Computed values

crystal & system & theory & remark & Ead (negative values indicate attraction to the surface) [eV] \\
\hline
H2S on α-quartz SiO2(0001) with a surface F density of 9.7 nm⁻² & intact molecule, surface coverage 0.70 nm^-2 & ωB97M-V//r²SCAN+rVV10 & not checked against measurements & -0.22 \\